Relaxed structures from a DFT study of interstitial H near the interface of SiO2 on Si(111)

They can include metastable forms and reference structures, such as a clean host or a free molecule. Learned potentials proposed many of the starting structures, and made any amorphous part.

A periodic cell (H7O85Si182, charge -1), relaxed in r2SCAN:
274
Lattice="11.5491 0 0 0 13.3358 0 -0.2515 0.7446 30.4363" pbc="T T T"
Si 7.571 0.168 0.646
Si 9.538 3.608 0.633
Si 9.58 10.255 0.641
Si 11.427 0.276 0.674
Si 3.757 0.375 0.749
Si 1.944 3.441 0.719
Si 0.019 6.886 0.702
Si 3.746 6.915 0.697
Si 1.84 10.261 0.691
Si 5.592 10.324 0.674
Si 5.667 3.581 0.793
Si 7.613 6.835 0.819
Si 7.581 9.154 1.311
Si 7.626 2.433 1.393
Si 1.831 12.504 1.413
Si 11.461 2.488 1.454
Si 1.885 5.707 1.455
Si 5.65 5.802 1.546
Si 9.602 5.803 1.492
Si 3.739 9.133 1.489
Si 11.478 9.122 1.457
Si 5.638 12.505 1.509
Si 9.525 12.462 1.451
Si 3.808 2.485 1.724
Si 7.602 9.14 3.718
Si 7.623 2.447 3.778
Si 11.463 2.472 3.821
Si 1.857 5.758 3.821
Si 9.572 5.791 3.837
Si 3.757 9.131 3.836
Si 11.459 9.125 3.809
Si 1.831 12.479 3.791
Si 9.528 12.463 3.808
Si 5.67 5.803 3.881
Si 5.664 12.478 3.855
Si 3.776 2.469 4.014
Si 1.815 1.341 4.65
Si 9.537 1.349 4.598
Si 7.622 4.678 4.581
Si 11.477 4.678 4.635
Si 1.829 7.999 4.583
Si 5.697 8.041 4.602
Si 9.517 8.028 4.575
Si 7.6 11.341 4.58
Si 3.736 11.358 4.621
Si 11.457 11.355 4.587
Si 5.719 1.347 4.665
Si 3.761 4.702 4.698
Si 7.619 4.684 6.941
Si 1.83 8.01 6.936
Si 9.526 8.016 6.942
Si 7.609 11.336 6.944
Si 11.452 11.351 6.948
Si 1.82 1.339 7.004
Si 5.705 1.341 7.003
Si 9.535 1.347 6.958
Si 3.761 4.695 7.025
Si 11.471 4.683 6.981
Si 5.695 8.033 6.96
Si 3.747 11.354 6.981
Si 7.622 0.215 7.749
Si 5.701 3.575 7.747
Si 9.534 3.573 7.737
Si 3.757 6.929 7.742
Si 11.458 6.913 7.741
Si 1.814 10.227 7.737
Si 9.532 10.229 7.74
Si 3.759 0.24 7.779
Si 11.439 0.226 7.773
Si 1.833 3.57 7.777
Si 7.606 6.906 7.752
Si 5.68 10.247 7.76
Si 1.835 3.575 10.124
Si 5.707 3.573 10.088
Si 9.534 3.577 10.086
Si -0.078 6.91 10.102
Si 3.75 6.916 10.082
Si 7.604 6.905 10.12
Si 1.808 10.221 10.092
Si 5.68 10.241 10.121
Si 9.538 10.222 10.1
Si 7.615 13.548 10.096
Si 3.76 13.578 10.144
Si 11.435 13.562 10.131
Si 7.622 2.437 10.858
Si 3.779 2.492 10.886
Si 11.445 2.467 10.882
Si 1.847 5.8 10.906
Si 5.653 5.792 10.87
Si 9.548 5.803 10.874
Si 3.736 9.128 10.875
Si 7.611 9.133 10.905
Si 11.444 9.113 10.938
Si 1.818 12.437 10.874
Si 9.512 12.427 10.911
Si 5.691 12.459 10.918
Si 7.641 2.434 13.198
Si -0.105 2.476 13.226
Si 3.792 2.519 13.237
Si 5.639 5.777 13.218
Si 9.566 5.795 13.22
Si 3.724 9.121 13.222
Si 1.812 12.423 13.22
Si 1.85 5.794 13.274
Si 7.613 9.132 13.271
Si 11.433 9.103 13.321
Si 9.487 12.425 13.267
Si 5.693 12.465 13.282
Si 1.857 1.349 13.839
Si 7.606 4.684 13.855
Si 5.66 8.013 13.934
Si 9.55 1.31 14.022
Si 5.697 1.382 14.008
Si 3.754 11.334 13.998
Si -0.069 4.691 14.067
Si 1.832 8.002 14.095
Si 9.493 7.978 14.113
Si 11.411 11.345 14.056
Si 3.745 4.71 14.186
Si 7.574 11.324 14.162
Si 1.904 1.339 16.125
Si 7.666 4.627 16.142
Si 5.66 8.009 16.253
Si 3.736 11.32 16.34
Si 5.7 1.399 16.355
Si 9.573 1.373 16.363
Si 11.402 4.649 16.42
Si 11.364 11.361 16.421
Si 9.459 7.922 16.506
Si 1.81 7.998 16.475
Si 3.742 4.717 16.649
Si 7.538 11.316 16.587
Si 0.024 13.635 17.048
Si 3.78 13.564 17.005
Si 5.801 3.639 17.139
Si 9.46 3.555 17.139
Si 7.441 6.754 17.091
Si 1.762 10.274 17.088
Si 7.611 13.63 17.124
Si 1.759 3.452 17.151
Si 5.558 10.132 17.249
Si -0.122 6.872 17.277
Si 3.819 7.043 17.334
Si 9.481 10.142 17.274
H 3.739 13.572 18.485
O 0.455 0.497 18.647
O 1.56 2.973 18.734
O 6.218 3.866 18.735
O 6.94 6.471 18.661
O 1.738 10.435 18.722
O 7.468 0.539 18.754
O 4.116 7.462 18.938
O 5.287 9.843 18.877
O 9.558 9.918 18.923
H 10.117 3.753 19.035
Si 1.19 1.627 19.551
Si 6.675 5.163 19.604
Si 0.126 6.979 19.649
O 10.556 4.098 19.872
Si 4.563 8.746 19.86
H 1.177 5.999 19.991
O 0.651 8.466 20.122
O 8.088 11.722 20.065
Si 8.067 13.331 20.132
O 2.549 1.054 20.233
Si 1.682 9.72 20.161
Si 8.956 10.392 20.344
O 9.527 0.616 20.385
O 8.07 4.95 20.385
O 10.269 6.626 20.458
O 3.199 9.298 20.546
O 5.422 5.363 20.638
Si 9.648 5.122 20.704
O 0.23 1.894 20.813
O 8.019 9.279 21.04
O 5.574 8.472 21.129
O 1.189 10.851 21.211
O 10.134 10.708 21.38
O 7.165 13.767 21.368
Si 10.62 1.022 21.495
O 4.751 1.393 21.534
Si 3.151 1.456 21.667
Si 6.761 9.132 22.042
Si -0.105 11.374 22.018
O 2.714 2.96 22.104
O 11.258 12.979 22.06
Si 5.277 5.494 22.24
O 9.819 4.717 22.265
Si 6.009 0.847 22.365
O 1.496 6.833 22.537
O 9.997 1.997 22.646
O 6.322 10.575 22.634
O 6.74 6.032 22.66
O 4.04 6.448 22.73
O 2.626 13.779 22.832
H 0.641 7.093 22.885
O 5.166 4.082 23.028
Si 10.411 3.499 23.136
O 0.45 3.585 23.224
O 5.54 12.938 23.254
O 6.594 1.946 23.382
O 7.2 8.348 23.42
Si 2.013 3.429 23.492
O 0.025 10.854 23.532
Si 2.644 6.355 23.576
Si 6.034 11.552 23.878
Si 7.112 6.835 23.993
Si 6.011 3.243 24.115
O 2.552 4.822 24.053
Si 2.265 0.727 24.392
O 2.331 2.32 24.63
O 9.85 3.814 24.621
O 8.478 6.246 24.677
O 0.749 13.625 24.686
O 7.267 3.999 24.764
O 4.823 11.048 24.817
O 7.328 11.776 24.845
Si 0.719 10.597 24.949
O 2.299 10.901 24.948
H 9.854 13.094 24.852
O 5.848 6.59 25.01
O 2.418 7.171 24.977
Si 8.645 4.699 25.208
O 5.024 2.859 25.338
O 0.59 9.031 25.276
O 3.312 13.271 25.34
Si 3.547 11.685 25.577
Si 11.096 13.074 25.62
O 0.003 11.56 26.036
Si 1.496 7.947 26.054
Si 7.543 11.99 26.437
Si 5.745 6.28 26.599
O 8.867 4.669 26.808
O 7.538 13.557 26.834
Si 5.091 3.262 26.901
O 0.372 7.133 26.926
O 8.942 11.295 26.872
O 10.914 13.986 26.932
O 5.796 4.72 27.007
O 7.03 7.071 27.134
O 4.368 6.823 27.213
O 2.482 8.615 27.158
O 3.761 11.469 27.172
O 6.37 11.274 27.26
O 3.635 3.316 27.575
O 5.934 2.145 27.697
O 10.894 3.182 27.795
O 10.648 9.378 27.768
O 1.539 1.798 27.866
Si 7.284 1.325 27.988
Si -0.061 1.686 28.015
O 8.501 2.356 27.997
Si 9.374 3.702 27.994
O 9.483 7.057 28.036
Si 10.925 7.786 28.036
Si 3.769 8.094 27.989
O 4.898 9.242 28.02
Si 5.017 10.85 27.991
Si 9.326 10.277 28.068
Si 7.987 7.627 28.27
O 8.088 9.241 28.257
Si 2.672 2.628 28.663
O 9.242 4.454 29.418
O 9.489 11.122 29.432
O 11.091 1.099 29.468
O 0.011 7.599 29.504
O 3.38 7.666 29.488
O 5.057 11.37 29.51
O 7.2 13.983 29.451
O 3.483 1.552 29.58
O 1.969 3.8 29.558
H 1.603 10.965 29.634
H 5.261 4.333 29.747
O 7.309 7.19 29.653

A periodic cell (H7O85Si182, net moment 1 μB), relaxed in r2SCAN:
274
Lattice="11.5491 0 0 0 13.3358 0 -0.2515 0.7446 30.4363" pbc="T T T"
Si 7.606 0.193 0.64
Si 9.535 3.621 0.561
Si 11.434 0.278 0.685
Si 1.95 3.446 0.728
Si 0.026 6.895 0.724
Si 3.748 6.928 0.729
Si 1.848 10.271 0.706
Si 5.604 10.332 0.681
Si 9.584 10.259 0.659
Si 3.775 0.384 0.769
Si 5.667 3.594 0.804
Si 7.611 6.849 0.838
Si 7.587 9.164 1.336
Si 7.638 2.456 1.382
Si 11.453 2.503 1.432
Si 1.844 12.515 1.424
Si 1.891 5.712 1.477
Si 9.604 5.804 1.477
Si 3.748 9.15 1.507
Si 11.487 9.133 1.475
Si 5.667 12.519 1.498
Si 9.537 12.468 1.47
Si 5.653 5.811 1.569
Si 3.813 2.495 1.74
Si 7.612 9.154 3.741
Si 7.639 2.465 3.775
Si 11.466 2.488 3.81
Si 1.868 5.768 3.841
Si 9.581 5.798 3.832
Si 11.473 9.136 3.827
Si 1.843 12.492 3.8
Si 9.542 12.474 3.824
Si 5.679 5.815 3.901
Si 3.769 9.147 3.853
Si 5.685 12.494 3.852
Si 3.787 2.482 4.03
Si 1.819 1.357 4.65
Si 9.548 1.364 4.602
Si 7.635 4.69 4.589
Si 11.483 4.689 4.64
Si 1.845 8.01 4.602
Si 9.528 8.038 4.584
Si 5.706 8.053 4.62
Si 3.754 11.377 4.625
Si 7.614 11.357 4.596
Si 11.472 11.367 4.6
Si 5.737 1.361 4.667
Si 3.773 4.713 4.719
Si 1.83 1.354 7.008
Si 5.724 1.356 7.011
Si 9.549 1.363 6.965
Si 3.778 4.707 7.046
Si 7.636 4.699 6.951
Si 11.482 4.696 6.989
Si 1.851 8.021 6.958
Si 5.708 8.047 6.979
Si 9.54 8.035 6.957
Si 3.765 11.372 6.986
Si 7.625 11.356 6.961
Si 11.469 11.366 6.96
Si 9.548 3.587 7.749
Si 11.471 6.927 7.75
Si 1.833 10.243 7.745
Si 7.639 0.235 7.769
Si 11.452 0.24 7.782
Si 3.774 0.257 7.781
Si 1.845 3.583 7.785
Si 5.722 3.588 7.763
Si 3.779 6.937 7.774
Si 7.621 6.92 7.762
Si 5.696 10.265 7.769
Si 9.548 10.254 7.76
Si 3.777 0.257 10.148
Si 1.851 3.588 10.131
Si 5.732 3.587 10.108
Si 9.552 3.593 10.099
Si -0.066 6.929 10.11
Si 3.782 6.926 10.122
Si 7.622 6.923 10.129
Si 1.828 10.236 10.1
Si 5.701 10.263 10.128
Si 9.553 10.258 10.128
Si 7.633 13.572 10.122
Si 11.451 13.575 10.141
Si -0.088 2.477 10.886
Si 3.799 2.506 10.89
Si 7.647 2.459 10.893
Si 1.856 5.813 10.908
Si 5.693 5.797 10.915
Si 9.561 5.819 10.881
Si -0.09 9.134 10.943
Si 3.761 9.149 10.882
Si 7.629 9.152 10.911
Si 1.836 12.451 10.883
Si 5.706 12.479 10.934
Si 9.527 12.468 10.96
Si -0.078 2.48 13.228
Si 3.815 2.531 13.237
Si 7.665 2.454 13.243
Si 9.58 5.824 13.228
Si 3.754 9.144 13.223
Si 1.831 12.434 13.229
Si 1.866 5.815 13.271
Si 5.69 5.781 13.277
Si -0.102 9.125 13.323
Si 7.634 9.153 13.272
Si 5.707 12.482 13.3
Si 9.506 12.476 13.335
Si 1.885 1.36 13.845
Si 5.687 8.031 13.946
Si 5.715 1.398 14.032
Si -0.067 4.693 14.037
Si 7.671 4.686 13.954
Si 3.769 11.351 14.026
Si 9.58 1.378 14.114
Si 1.856 8.027 14.071
Si 9.507 8.004 14.127
Si 11.43 11.362 14.073
Si 3.752 4.722 14.172
Si 7.589 11.339 14.177
Si 1.929 1.328 16.129
Si 7.681 4.668 16.268
Si 5.665 8.025 16.261
Si 5.722 1.424 16.377
Si -0.034 4.718 16.376
Si 1.853 8.03 16.432
Si 3.741 11.343 16.372
Si 11.37 11.346 16.433
Si 9.63 1.37 16.496
Si 9.462 7.943 16.521
Si 3.709 4.733 16.607
Si 7.538 11.302 16.592
Si 3.808 13.585 17.039
Si 5.744 3.674 17.14
Si 1.77 10.28 17.107
Si 0.08 13.596 17.075
Si 1.767 3.426 17.157
Si 7.434 6.803 17.163
Si -0.079 6.916 17.211
Si 7.608 13.605 17.155
Si 3.826 7.042 17.32
Si 5.55 10.138 17.273
Si 9.482 10.151 17.313
Si 9.145 3.397 17.65
H 8.105 2.752 18.495
H 3.749 13.613 18.519
O 1.534 2.979 18.74
O 6.908 6.522 18.727
O 1.694 10.363 18.741
O 0.537 13.774 18.659
O 6 3.965 18.751
O 7.385 13.749 18.783
O 10.015 4.162 18.864
O 4.126 7.436 18.924
O 5.262 9.834 18.892
O 9.542 9.92 18.959
Si 1.186 1.623 19.558
Si 6.548 5.209 19.639
Si 0.148 6.893 19.552
H 1.178 5.895 19.924
Si 4.552 8.718 19.864
O 0.618 8.361 20.116
O 7.99 11.635 20.144
Si 9.573 4.929 20.244
O 10.241 6.422 20.178
Si 1.65 9.619 20.166
Si 8.02 13.242 20.16
O 2.518 1.075 20.286
O 9.524 13.796 20.321
O 7.958 4.877 20.371
Si 8.926 10.346 20.393
O 3.167 9.212 20.541
O 0.101 1.926 20.711
O 5.332 5.418 20.694
O 5.552 8.478 21.14
O 8.02 9.207 21.09
O 1.167 10.714 21.245
Si 10.608 0.915 21.427
O 10.103 10.695 21.42
O 7.196 13.793 21.399
O 4.766 1.396 21.535
O 10.139 4.238 21.572
Si 3.169 1.464 21.702
Si -0.099 11.317 22.027
O -0.182 12.929 21.954
O 2.723 2.966 22.128
Si 6.724 9.153 22.061
Si 5.21 5.532 22.3
Si 6.03 0.882 22.387
O 9.971 1.815 22.623
O 1.415 6.878 22.58
O 6.315 10.63 22.591
O 6.673 6.091 22.687
O 3.964 6.47 22.775
Si 10.428 3.363 22.884
O 2.659 13.78 22.861
H 0.622 7.269 22.952
O 5.119 4.12 23.084
O 0.426 3.39 23.252
O 5.574 12.988 23.3
O 6.609 2.018 23.362
Si 1.994 3.394 23.518
O 7.091 8.413 23.477
Si 2.564 6.368 23.607
O 0.013 10.866 23.561
Si 6.046 11.57 23.875
O 2.432 4.829 24.047
Si 7.035 6.895 24.027
Si 6 3.277 24.143
O 9.713 4.017 24.163
Si 2.285 0.721 24.422
O 2.376 2.314 24.662
O 8.434 6.338 24.652
O 0.761 13.626 24.687
O 7.23 4.064 24.804
O 4.83 11.05 24.797
O 7.345 11.753 24.841
O 2.308 10.885 24.944
H 9.871 13.079 24.856
O 2.387 7.161 25.017
Si 0.726 10.595 24.971
Si 8.647 4.769 25.081
O 5.795 6.603 25.054
O 0.583 9.032 25.299
O 5.039 2.837 25.363
O 3.319 13.254 25.37
Si 3.557 11.665 25.582
Si 11.111 13.072 25.627
Si 1.477 7.948 26.095
O 0.027 11.566 26.06
Si 7.548 11.979 26.435
O 9.076 4.664 26.635
Si 5.729 6.26 26.642
O 7.526 13.547 26.821
Si 5.09 3.241 26.928
O 8.95 11.299 26.884
O 10.922 13.986 26.935
O 5.797 4.698 27.038
O 0.352 7.131 26.955
O 7.037 7.029 27.155
O 2.477 8.607 27.189
O 6.375 11.255 27.249
O 3.769 11.434 27.173
O 4.359 6.795 27.273
O 3.625 3.307 27.58
O 5.912 2.117 27.732
O 8.48 2.415 27.822
O 10.929 3.163 27.812
O 10.638 9.374 27.79
O 1.554 1.762 27.906
Si 9.413 3.716 27.904
Si 7.304 1.342 27.956
Si -0.046 1.663 28.036
Si 3.764 8.086 28.021
O 4.908 9.221 28.032
Si 5.03 10.829 27.995
O 9.472 7.051 28.084
Si 10.913 7.785 28.068
Si 9.316 10.275 28.08
O 8.074 9.24 28.246
Si 7.974 7.627 28.289
Si 2.68 2.622 28.683
O 9.213 4.447 29.339
O 9.474 11.114 29.449
O 7.317 14.039 29.438
O 11.075 1.074 29.478
O 0.019 7.607 29.527
O 3.37 7.685 29.523
O 5.081 11.359 29.511
O 3.507 1.564 29.603
O 1.977 3.8 29.57
H 1.611 10.97 29.649
O 7.278 7.215 29.671
H 5.248 4.358 29.759

A periodic cell (H7O85Si182, net moment 1 μB), relaxed in r2SCAN:
274
Lattice="11.5491 0 0 0 13.3358 0 -0.2515 0.7446 30.4363" pbc="T T T"
Si 9.531 3.63 0.563
Si 7.613 0.204 0.653
Si 11.434 0.287 0.687
Si 1.944 3.459 0.742
Si 0.022 6.908 0.732
Si 3.747 6.934 0.734
Si 1.844 10.281 0.712
Si 5.603 10.342 0.685
Si 9.58 10.269 0.663
Si 3.774 0.395 0.781
Si 5.662 3.602 0.815
Si 7.604 6.859 0.834
Si 7.583 9.173 1.341
Si 7.636 2.467 1.393
Si 11.447 2.512 1.437
Si 1.843 12.525 1.433
Si 1.886 5.724 1.486
Si 9.599 5.814 1.476
Si 11.482 9.145 1.484
Si 3.745 9.158 1.509
Si 5.668 12.53 1.503
Si 9.54 12.476 1.48
Si 5.652 5.82 1.578
Si 3.808 2.505 1.753
Si 7.61 9.162 3.747
Si 7.637 2.474 3.786
Si 11.463 2.496 3.818
Si 9.578 5.808 3.835
Si 11.47 9.145 3.837
Si 1.841 12.501 3.81
Si 9.544 12.482 3.834
Si 1.865 5.778 3.85
Si 5.678 5.823 3.911
Si 3.767 9.155 3.858
Si 5.685 12.502 3.859
Si 3.784 2.49 4.043
Si 9.547 1.372 4.612
Si 7.635 4.7 4.599
Si 11.48 4.698 4.645
Si 1.843 8.019 4.611
Si 9.527 8.045 4.592
Si 5.705 8.061 4.627
Si 3.754 11.384 4.631
Si 7.614 11.365 4.601
Si 11.472 11.374 4.611
Si 1.816 1.365 4.659
Si 5.735 1.369 4.675
Si 3.771 4.722 4.727
Si 1.828 1.358 7.018
Si 5.723 1.362 7.02
Si 9.549 1.369 6.976
Si 7.637 4.706 6.963
Si 11.481 4.702 6.996
Si 1.85 8.027 6.968
Si 9.54 8.04 6.967
Si 5.709 8.052 6.986
Si 3.765 11.376 6.995
Si 7.626 11.36 6.967
Si 11.471 11.37 6.972
Si 3.777 4.713 7.055
Si 7.639 0.238 7.774
Si 11.452 0.243 7.79
Si 3.774 0.262 7.787
Si 1.845 3.587 7.79
Si 5.723 3.595 7.768
Si 9.55 3.592 7.756
Si 3.78 6.942 7.779
Si 7.622 6.926 7.772
Si 11.471 6.931 7.76
Si 1.835 10.246 7.755
Si 5.699 10.27 7.772
Si 9.55 10.258 7.767
Si 1.855 3.587 10.138
Si 5.738 3.59 10.113
Si 9.56 3.595 10.107
Si -0.058 6.928 10.122
Si 3.787 6.926 10.127
Si 7.629 6.927 10.141
Si 1.836 10.234 10.111
Si 5.711 10.262 10.131
Si 9.561 10.258 10.136
Si 7.637 13.569 10.127
Si 11.455 13.572 10.15
Si 3.781 0.258 10.155
Si -0.081 2.473 10.891
Si 3.805 2.507 10.887
Si 7.655 2.457 10.885
Si 1.868 5.809 10.911
Si 5.701 5.8 10.914
Si 9.567 5.819 10.89
Si -0.082 9.131 10.948
Si 3.775 9.148 10.883
Si 7.639 9.156 10.921
Si 1.843 12.45 10.886
Si 5.712 12.474 10.929
Si 9.533 12.466 10.965
Si 7.679 2.444 13.235
Si -0.068 2.473 13.235
Si 3.822 2.529 13.235
Si 9.591 5.821 13.241
Si 3.773 9.141 13.223
Si 1.836 12.428 13.232
Si 1.883 5.808 13.275
Si 5.701 5.789 13.278
Si -0.089 9.119 13.328
Si 7.652 9.16 13.286
Si 5.711 12.46 13.294
Si 9.513 12.471 13.341
Si 1.899 1.352 13.841
Si 7.672 4.674 13.937
Si 5.709 8.035 13.95
Si 5.729 1.382 13.987
Si -0.044 4.687 14.021
Si 3.774 11.341 14.025
Si 9.591 1.37 14.115
Si 1.88 8.023 14.054
Si 9.523 8 14.134
Si -0.108 11.356 14.071
Si 3.783 4.716 14.171
Si 7.6 11.344 14.194
Si 1.946 1.333 16.125
Si 5.735 1.356 16.326
Si 7.743 4.652 16.263
Si 5.705 8.039 16.269
Si -0.001 4.705 16.369
Si 1.9 8.028 16.41
Si 3.753 11.325 16.372
Si 11.394 11.349 16.429
Si 9.634 1.388 16.509
Si 9.5 7.943 16.533
Si 3.764 4.743 16.626
Si 7.562 11.322 16.622
Si 5.79 3.609 16.98
Si 3.811 13.565 17.034
Si 7.469 6.788 17.136
Si 1.782 10.263 17.108
Si 0.095 13.603 17.076
Si 1.824 3.435 17.15
Si -0.019 6.916 17.174
Si 7.638 13.635 17.176
Si 9.657 3.647 17.252
Si 3.871 7.051 17.32
Si 5.571 10.149 17.291
Si 9.51 10.162 17.315
H 3.8 13.613 18.516
O 1.542 2.996 18.739
O 6.896 6.403 18.697
O 1.671 10.303 18.745
O 0.57 13.778 18.663
O 7.429 0.568 18.805
O 6.15 3.786 18.818
O 9.752 3.868 18.904
O 4.161 7.416 18.937
O 5.25 9.84 18.909
O 9.577 9.956 18.97
H 5.766 3.09 19.378
Si 0.182 6.818 19.498
Si 1.214 1.632 19.552
Si 6.604 5.216 19.726
H 1.211 5.83 19.901
Si 4.544 8.716 19.87
O 10.259 6.269 20.037
O 0.606 8.278 20.123
O 7.973 11.681 20.079
Si 9.574 4.804 20.221
Si 1.622 9.553 20.164
Si 8.046 13.287 20.154
O 2.568 1.113 20.273
O 9.565 13.78 20.34
Si 8.91 10.393 20.372
O 7.963 4.871 20.488
O 3.147 9.172 20.547
O 0.147 1.915 20.728
O 5.317 5.286 20.697
O 7.995 9.243 21.041
O 5.548 8.463 21.144
O 1.115 10.632 21.246
Si 10.659 0.894 21.436
O 10.042 10.756 21.446
O 7.222 13.83 21.401
O 4.803 1.452 21.519
O 10.183 4.168 21.552
Si 3.194 1.489 21.703
O -0.116 12.911 21.944
Si 6.725 9.158 22.045
Si -0.114 11.298 22.032
O 2.739 2.985 22.14
Si 5.179 5.495 22.32
Si 6.045 0.888 22.391
O 10.012 1.775 22.641
O 1.372 6.827 22.598
O 6.32 10.628 22.589
O 6.633 6.096 22.66
O 3.926 6.432 22.747
Si 10.451 3.328 22.894
O 2.701 13.793 22.854
H 0.616 7.29 22.965
O 5.116 4.096 23.117
O 0.442 3.375 23.283
O 5.56 12.977 23.259
O 6.615 2.004 23.392
O 7.12 8.402 23.443
Si 2.01 3.389 23.543
Si 2.54 6.355 23.618
O -0.006 10.854 23.567
Si 6.043 11.572 23.869
Si 7.034 6.889 24.004
O 9.705 4.003 24.14
O 2.438 4.821 24.085
Si 6.005 3.259 24.181
Si 2.309 0.713 24.419
O 8.436 6.324 24.61
O 2.407 2.303 24.67
O 0.783 13.62 24.671
O 7.235 4.062 24.81
O 4.828 11.042 24.782
O 7.335 11.783 24.835
H 9.892 13.094 24.846
O 2.305 10.887 24.929
O 5.801 6.603 25.037
O 2.384 7.172 25.012
Si 0.723 10.597 24.974
Si 8.656 4.766 25.073
O 0.583 9.035 25.305
O 5.051 2.82 25.399
O 3.34 13.243 25.363
Si 3.559 11.651 25.58
Si 11.129 13.085 25.623
Si 1.477 7.953 26.104
O 0.035 11.577 26.06
Si 7.541 11.995 26.436
O 9.098 4.677 26.622
Si 5.738 6.271 26.634
O 7.509 13.561 26.826
O 10.944 0.671 26.922
O 8.944 11.315 26.88
Si 5.096 3.252 26.96
O 5.807 4.71 27.033
O 0.352 7.14 26.962
O 7.048 7.041 27.136
O 2.485 8.61 27.189
O 6.366 11.259 27.234
O 3.766 11.419 27.167
O 4.365 6.807 27.258
O 3.629 3.329 27.598
O 5.918 2.136 27.773
O 8.484 2.428 27.788
O 10.935 3.176 27.811
O 10.633 9.386 27.781
O 1.563 1.78 27.908
Si 9.419 3.727 27.9
Si 7.313 1.356 27.968
Si -0.037 1.677 28.039
Si 3.771 8.087 28.027
O 4.914 9.222 28.038
Si 5.032 10.83 28
O 9.471 7.063 28.087
Si 10.91 7.799 28.075
Si 9.312 10.289 28.078
O 8.069 9.252 28.232
Si 7.971 7.64 28.286
Si 2.681 2.638 28.7
O 9.205 4.45 29.334
O 9.468 11.122 29.449
O 7.35 14.055 29.446
O 11.078 1.082 29.475
O 0.017 7.628 29.532
O 3.377 7.676 29.523
O 5.086 11.37 29.508
O 3.506 1.576 29.613
O 1.971 3.814 29.579
O 7.265 7.231 29.662
H 1.605 10.983 29.654
H 5.244 4.367 29.769
